First-principles data

Task: estimate the ωB97X-D3(BJ) result for the gas-phase silylation Ti(N(CH3)2)3Cp + SiH4 → Ti(N(CH3)2)3(SiH3) + CpH.
Answer: Ti–C interatomic distance for the bond that reacts in the first reactant 2.39 Å, Mayer bond order of the reacting Ti-C bond in the first reactant 1.74, Hirshfeld charge of Ti in the first reactant 0.44 e, length of the reacting H–Si bond in the second reactant 1.48 Å and MBO(H–Si) for the reacting bond in the second reactant 0.96

Q: What does ωB97X-D3(BJ) give for the saddle point for the gas-phase Ti(CH3)Cl3 + AlH3 → TiHCl3 + AlH2(CH3) ligand-exchange reaction (S = 0 pathway, step 1 of 2)?
A: The Ti-C bond length (bond that breaks during the reaction) is 2.07 Å, the MBO of the Ti–C bond that breaks in the reaction is 1.10, the Al-H bond length (bond that breaks during the reaction) is 1.61 Å, the MBO of the Al–H bond that breaks in the reaction is 0.60, the Ti–H separation for the bond created by the reaction is 1.97 Å and the Mayer bond order of the Ti–H bond formed in the reaction is 0.33.

Task: estimate the ωB97X-D3(BJ) result for the vapor-phase ligand metathesis of Ti(CH3)Cl3 with Al(CH3)3 giving Ti(CH3)2Cl2 and Al(CH3)2Cl.
Answer: new Ti–C bond length in the first product 2.03 Å, Ti-C Mayer BO (bond formed, product 1) 1.16, Hirshfeld atomic charge of titanium in product 1 0.48 e, d(Al–Cl) of the new bond in the second product 2.11 Å, Mayer's bond order for the new aluminum-chlorine bond in the second-listed product 1.14 and q(Al) (Hirshfeld, second product) 0.58 e